First-principles data

1. amorphous SiO2 with 4.1 OH/nm², band of the bend of OH bonded to Si (mixed with the motion of the slab's own bonds; the lower in wavenumber of 2 such; one mode per cell) at the reacting site before the step O-H* + Si(nPr)Cl3 → O-Si(nPr)Cl2* + HCl, cell area 1.5 nm²: DFT (PBEsol) (remark: not checked against measurements; one small patch, and a learned potential made the glass; less sure, as it couples to atoms that were held; rough, from few k-points) in-plane infrared intensity Ix + Iy per cell 380 km/mol
2. tetragonal (P42/nmc) ZrO2 with La on 12.5% of the cation sites and W on 6.25% of the cation sites, stress-free, one quasi-random Zr26La4W2O64 cell: r²SCAN+rVV10 (remark: this method missed its lab check; the tetragonal cell is distorted, and is tetragonal only on average) relative energy (polar Pca2_1 phase = 0) -35.8 meV per formula unit
3. Cu(dmap)2 adsorbed on Al-terminated θ-CuAl2(001) precovered with 2.7 C2H5 per nm², 1.83 nm² cell, dmap: 1-dimethylamino-2-propoxide: rev-vdW-DF2 (remark: this method missed its lab check on clean surfaces; the surface itself rearranges; an adsorbed state may be short-lived) binding energy to the surface (negative if bound) -4.75 eV
4. RuO4 adsorbed on Ru/Si-terminated CsCl-type RuSi(110) precovered with 4.1 N(CH3)2 per nm², surface cell area 0.97 nm²: rev-vdW-DF2 (remark: the surface itself rearranges; the layer rearranges into a higher form than its reference, and a lower one may exist; an adsorbed state may be short-lived) d_min(Ru_ads-Ru_surf) 2.38 angstrom, d(Ru_ads–Si_surf), shortest 2.92 angstrom, d(O_ads–Si_surf), shortest 1.67 angstrom, d(O_ads–Ru_surf), shortest 2.07 angstrom, longest Ru-O bond length in the adsorbate 2.23 angstrom
5. tetragonal ordered In0.5Al0.5P in #115, K substitutional on In: hybrid DFT (HSE06) (remark: a further charge may be stable) most positive stable charge 1 e, lowest stable defect charge state -2 e
6. periodic bulk crystal of AlF3 in R-3c, etch reaction AlF3(s) + 3 H2O(g) → Al(OH)3(g) + 3 HF(g): rev-vdW-DF2//r²SCAN+rVV10 (remark: only r2SCAN+rVV10 has a lab check's verdict) energy of the overall reaction per atom removed 4.24 eV
7. hydroxylated bixbyite In2O3(111) with 3.4 bridging OH/nm², reaction O-SnBr3* + H2O → O-SnBr2(OH)* + HBr (co-reactant's ligand exchange; following O-H* + SnBr4 → O-SnBr3* + HBr; the grafted Sn is bonded to one O and one OH of the surface), 1.78 nm² surface cell: HSE06-D3(BJ)//r²SCAN+rVV10 (remark: not checked against measurements) adsorption energy before reaction, E(adsorbed) − E(separated) -1.02 eV, reaction energy after desorption of the gaseous product, relative to the separated reactants 0.83 eV, energy change from separated reactants to products still adsorbed on the surface 0.46 eV, product desorption energy 0.38 eV
8. wurtzite GaN with 8.33% Be and 8.33% Hf on the cation sublattice, unstressed single-domain crystal, disorder represented by a single Ga40Be4Hf4N48 quasirandom cell: DFT-LDA (remark: not checked against measurements) piezoelectric tensor component e33 1.02 C/m2, piezoelectric tensor component e31 -0.47 C/m2, piezoelectric tensor component e15 -0.29 C/m2, clamped-film piezoelectric coefficient e31,f -0.79 C/m2
9. silicon vacancy near the interface of SiO2 with the (001) surface of relaxed Si0.25Ge0.75, 0.2 Å into the amorphous SiO2 from interface 1, at a site bonded to 2 O + 2 Si, Fermi level at the VBM of Si0.25Ge0.75, against Si: HISS (remark: one site in one model; the defect moves or rebonds away from this site; includes a wider rearrangement of the stack; not checked against measurements) ΔEf, charge state -1 3.14 eV
10. dimerized Si(100) (2×1) with a single Cl chemisorbed on every dimer atom, one impact of a neutral 50 eV Xe atom, impinging along the normal, aimed 0.1 Å from the highest Si, with the line 0.75 Å from an Cl atom 1.9 Å over the top and 0.10 Å from an Si atom in the top level, surface at 0 K: RPBE on r²SCAN geometries (remark: not checked against measurements; a longer run might end differently; not converged with the k-mesh; one trajectory, not a mean) total-energy difference, final state (relaxed slab, departed species at rest) minus initial state (undisturbed slab, free projectile) 7.60 eV
11. wurtzite beryllium oxide, defect pair of a B substitutional on Be and a F substitutional on O, most stable geometry for each charge state: hybrid DFT (HSE06) (remark: not checked against measurements) change in defect formation energy at -1.5% volumetric strain under hydrostatic deformation, charge state -1, Fermi level at the VBM 227 meV, change in defect formation energy at +1.5% volumetric strain under hydrostatic deformation, charge state -1, Fermi level at the VBM -228 meV, strain-induced shift in formation energy under -2% in-plane biaxial strain on (001), q = -1, EF = E_VBM 475 meV, strain-induced shift in formation energy under +2% in-plane biaxial strain on (001), q = -1, EF = E_VBM -710 meV, ΔE_form (-1% strain, uniaxial stress ∥ [100], q = -1, EF at VBM, most stable orientation) 67 meV, ΔE_form (+1% strain, uniaxial stress ∥ [100], q = -1, EF at VBM, most stable orientation) -150 meV
12. Ir(111), with a quarter layer of O in fcc hollows (2×2), O atom (bonded to N) of intact adsorbed Co(CO)3(NO), coverage 0.98 per nm²: r²SCAN on r²SCAN+rVV10 geometries (remark: partly dissociated, with a bond stretched by over 18%; at best metastable, as a reacted form is lower) ground-state QTAIM charge of O -0.43 e, O Bader charge (core-hole state, incl. hole charge) -0.46 e, change in adsorbate Bader electron population from the ground state to the core-hole state (overestimates electron transfer) 0.99
13. TaC in Fm-3m, I migration by the interstitial mechanism, at rest I takes a site of C and pushes that atom out: PBEsol + harmonic transition-state theory on rescaled r²SCAN geometries and vibrations (remark: not checked against measurements; the small cell strains the interstitial, raising its energy; the small cell strains the saddle, raising its energy; a lower path may have been missed; most of the impurity would be trapped at vacancies, so a measured diffusivity would be lower) common logarithm of the diffusion constant in m² s⁻¹ at 100 °C -78.3, common logarithm of the diffusion constant in m² s⁻¹ at 400 °C -46.5, common logarithm of the diffusion constant in m² s⁻¹ at 800 °C -31.8, diffusion Ea (local Arrhenius slope, 400 °C) 5.28 eV, log10 of the diffusion pre-exponential factor D0 (m²/s) at 400 °C -7.0
14. beta-Si3N4 in P63/m, Tc on Si's site, net spin 1 μB at charge -2 and 0 μB at charge -3, in a metastable form at charge -3: DFT (r2SCAN) (remark: one charge is never the lowest (negative U); a lower electronic state was found; one charge would lose its carrier to a band; such values missed their lab check) 0 K emission peak width (FWHM) for capture of a VBM hole by the -3 charge state 0.49 eV
15. product complex of the gas-phase ligand exchange AlHF2 + AlH3 → AlH2F + AlH2F, singlet state: ωB97M-V//ωB97X-D3(BJ) (remark: not checked against measurements) relative enthalpy ΔH at 298 K (isolated reactants taken as zero) -183.3 kJ mol⁻¹
16. the first transition state in the aqueous cleavage of the Si-O bond of Si(OSiH3)(CH3)2-OSiH3 (a cluster model of a low-k organosilicate) by H3PO4 with H3O⁺, 3 further explicit waters, etchant at 1 mol/L, its parts already together, associative path; at this point: Si-O forms and H transfer: ωB97M-V/SMD//B3LYP-D4 Si-O WBO (bond to leaving group) 0.48, IAO-derived charge of the silicon center 1.67 e, net atomic charge of the leaving O from IAO population analysis -0.88 e, Wiberg bond index of the forming Si–O bond 0.18
17. hydroxylated w-ZnO(0001) with a bridging OH coverage of 5.6 nm⁻², surface Zn atom (bonded to 4 O; 1.2 Å below the adsorbate-free surface's top heavy atom) beside intact adsorbed pyridine, adsorbed at an areal density of 0.92/nm²: r²SCAN ΔSCF on r²SCAN+rVV10 geometries (remark: the slab has an unscreened polarization field; the slab's own field lowers the top's lines by roughly 0.2 eV against the substrate's; a bond of the surface opens) binding energy offset of the zinc 2p3/2 photoemission peak from the substrate's own peak 0.39 eV, initial-state contribution to the substrate-referenced zinc 2p3/2 binding-energy shift 0.13 eV
18. diffusion of the Sc self-interstitial along the coincidence interface of Al3Sc(111) with N-terminated wurtzite AlN(000-1), 4:13 heterointerface supercell, azimuthal angle 13.9°, misfit strain of 3.2% and 3.2% accommodated in AlN: DFT (r2SCAN) (remark: this method missed its lab check; an idealized interface; the defect's lowest form includes an antisite, and might come apart) energy of the defect at the boundary minus that of the same defect in bulk Al3Sc -4.11 eV
19. zincblende indium phosphide in #216, defect pair of a C substitutional on P and a P antisite on the In site, most stable geometry for each charge state: hybrid DFT (HSE06) relaxation volume in charge state -1 with the Fermi level at the valence band maximum -27.6 Å3, ΔV_rel (q = -1, EF = EC) -41.7 Å3, linear strain dependence of the formation energy under in-plane biaxial tension on (001), defect charge -1, Fermi level pinned at the valence band edge 111 meV/%, strain derivative of the defect formation energy for uniaxial stress along [110] (tensile strain positive), charge state -1, EF at the VBM, minimum over defect orientations 51 meV/%, formation energy change per unit tensile strain under [110] uniaxial stress, highest value over orientations, q = -1, EF at the valence band maximum 58 meV/%
20. baddeleyite-type hafnium oxide, defect pair of a Sn substitutional on Hf and a W substitutional on Hf, charge -1, spin 1/2, about C1 symmetry, nucleus: Sn with 6 O at 2.06 to 2.39 Å, part of the defect, 3.43 Å from the atom with the most spin: r²SCAN on HSE06 geometries (remark: this charge is never the stable one; may be spin-contaminated; the isotropic part lacks core polarization) a_iso(¹¹⁹Sn) 22815 MHz, anisotropic part (A∥ − a)/2 of the ¹¹⁹Sn hyperfine interaction 79.2 MHz
21. bare zinc-blende ZnS(110), O atom (bonded to S and Zn of the surface; O-surface S 1.51 Å, O-surface Zn 1.96 Å; one of 2 alike) of reacted O3 (split into 3 × O (on S and Zn)), adsorbed at an areal density of 0.82/nm²: r²SCAN ΔSCF on r²SCAN+rVV10 geometries (remark: its lab check passed, but had no case like this; other products may be lower) BE(O 1s) relative to E_vac of the surface prior to adsorption (single-line experimental calibration) 536.57 eV
22. tetragonal zirconium silicate (ZrSiO4) in #141, Cd substitutional on Zr: DFT (r2SCAN) (remark: this charge state isn't settled) cadmium Bader net charge at a total defect charge of +1 1.46 e
23. CH4 adsorbate on the Al/Ru-terminated RuAl(110) facet: detailed balance with unit sticking on r²SCAN+rVV10//rev-vdW-DF2 (remark: the same calculation in rev-vdW-DF2 missed its lab check on binding energies; the slab's lower magnetic state isn't used) lg(k_des/s⁻¹) at T = 200 °C 10.7, lg(k_des/s⁻¹) at T = 300 °C 11.0, lg(k_des/s⁻¹) at T = 400 °C 11.2
24. encounter complex in the gas-phase protolytic reaction of Ta(CH3)3Cl2 with HCOOH yielding Ta(HCOO)(CH3)3Cl and HCl, singlet state: PW6B95-D3(BJ)//ωB97X-D3(BJ) (remark: not checked against measurements) relative enthalpy ΔH at 298 K (isolated reactants taken as zero) -32.5 kJ mol⁻¹
25. In-Ga-O in the amorphous phase (In:Ga at. ratio 1:2), In atom (with a share of the trapped electrons; neighbours O at 2.11, 2.22, 2.31 and 2.45 Å; nearest metal Ga at 2.69 Å; 3.39 Å from the defect) at interstitial H (charge -1; as a hydroxyl; nearest metals Ga at 2.4 Å, Ga at 2.5 Å, Ga at 2.7 Å, Ga at 2.8 Å and In at 3.2 Å): r²SCAN ΔSCF (remark: not checked against measurements; a learned potential made the glass; it may ionize in a larger cell; metals trap two of the electrons, and in HSE06 such forms are almost never as stable as charge +1; without the cell's charged background, about 0.2 eV higher per unit of positive charge) In 3d binding energy relative to the average for indium in the defect-free film -0.81 eV
26. gaseous VBr, name: vanadium monobromide: binary-encounter-Bethe (BEB) theory on G0W0 levels//ωB97X-D3(BJ) (remark: not checked against measurements) electron collisional ionisation rate coefficient in a Maxwellian plasma with kT_e = 2 eV 7.7e-16 m³/s, electron collisional ionisation rate coefficient in a Maxwellian plasma with kT_e = 3 eV 4.6e-15 m³/s, electron collisional ionisation rate coefficient in a Maxwellian plasma with kT_e = 5 eV 2.2e-14 m³/s, electron collisional ionisation rate coefficient in a Maxwellian plasma with kT_e = 10 eV 8.8e-14 m³/s
27. NiCl2(10-14), ligand transfer Cl* + HBr → Br* + HCl, which hands Br to a top Ni atom (originally bonded to 5 Cl), 1.44 nm² surface cell: r²SCAN+rVV10 (remark: the saddle may be that of another motion) bromine-nickel distance in the transition-state geometry, for the bond that forms 2.34 angstrom, hydrogen-chlorine distance in the transition-state geometry, for the bond that forms 1.30 angstrom, r(H-Br) at the TS, bond broken 3.49 angstrom, r(Cl-Ni) at the TS, bond broken 2.92 angstrom, lower bound on the imaginary-mode wavenumber of the transition state 268 cm^-1
28. monolayer ZrSSe on monolayer SnSe2, Se-Zr-S from the bottom, in AbC AbC stacking, bottom-up stacking notation, uppercase anions, strained into a commensurate 1×1 cell: r²SCAN+rVV10 (remark: not checked against measurements) valence band edge relative to the vacuum level above the top surface (at 0.24 of the distance from Γ to M) -6.160 eV, layer-projected weight of the valence band maximum (VBM) on layer 1 from the bottom 99 %, layer-projected weight of the valence band maximum (VBM) on layer 2 from the bottom 1 %, E_CBM at M w.r.t. the vacuum above the top surface -5.190 eV, wavefunction weight on layer 1 from the bottom at the conduction band edge Ec 43 %, wavefunction weight on layer 2 from the bottom at the conduction band edge Ec 57 %
29. amorphous In-Ga-Zn oxide (In:Ga:Zn = 4:2:3), Zn atom (bonded to 4 O; 3.77 Å from the defect) at interstitial H (charge -1; as a hydroxyl; nearest metals Zn at 2.4 Å, In at 2.7 Å, In at 2.8 Å, In at 2.8 Å and Ga at 3.4 Å): DFT (r2SCAN) (remark: such values missed their lab check; a learned potential made the glass; it may ionize in a larger cell; metals trap two of the electrons, and in HSE06 such forms are almost never as stable as charge +1; includes a lasting rearrangement of the glass; the sign means little, as η is near 1) ⁶⁷Zn quadrupole coupling C_Q (eQV_zz/h) -14.1 MHz, electric-field-gradient (EFG) asymmetry η 0.94
30. bare Rh(111), reaction WF5* → WF4* + F* (further dissociation; following WF6 → WF5* + F*; the grafted W is bonded to three Rh of the surface), 0.99 nm² cell: transition-state theory on r²SCAN+rVV10 (remark: not checked against measurements; r2SCAN+rVV10's magnetism here may be an artefact) log10 k (k in s⁻¹) at 100 °C 7.2, log10 k (k in s⁻¹) at 200 °C 8.4, log10 k (k in s⁻¹) at 300 °C 9.2, log10 k (k in s⁻¹) at 400 °C 9.7
31. TiCpCl3 adsorbed on Al-terminated γ-TiAl(110) precovered with 5.8 C2H5 per nm², 1.37 nm² cell: RPBE//rev-vdW-DF2 (remark: the same calculation in rev-vdW-DF2 missed its lab check on clean surfaces; the surface itself rearranges; may include a further rebuilding of the surface) binding energy to the surface (negative if bound) 0.30 eV
32. c-boron nitride, defect pair of a Be substitutional on B and a N-site vacancy, charge +1, spin 1/2, about C3v symmetry, nucleus: Be with 3 N at 1.60 Å, part of the defect, 2.85 Å from the atom with the most spin: PBEsol on HSE06 geometries isotropic ⁹Be HFCC a_iso -2.28 MHz, ⁹Be dipolar HFC constant A_dip (A∥ = A_iso + 2A_dip) -1.54 MHz, ⁹Be nuclear quadrupolar coupling constant CQ 2.24 MHz, Voronoi spin population of the atom 0.112 electrons